Formula & Symmetry & Functional & Heat of formation [eV per atom] \\
\hline
ordered Sn$_{0.25}$Ge$_{0.75}$ & P$\bar{4}$m2 & r2SCAN meta-GGA & 0.05 \\